DFT results

Formula	Case	Functional	Remark	Result
Cu substituting for Ni at the coincidence interface of NiAl(110) with N-terminated wurtzite AlN(000-1)	substituting on the most compressed Ni site, one solute atom per 0.93 nm², matched at 8:11 surface cells, rotated by 12.4°, AlN strained by 3.7% and -2.7%	r²SCAN	not checked against measurements; an idealized interface, with no sites tried inside the AlN	segregation energy relative to a substitutional site in bulk NiAl (negative = favorable segregation) -0.33 eV
Ti substituting for Ni at the Σ7 (321)[-111] symmetric tilt grain boundary in CsCl-type NiAl	one solute atom per 0.92 nm²	r²SCAN	not checked against measurements	segregation energy at the most stable site, relative to a substitutional site in bulk NiAl (negative = favorable segregation) -1.19 eV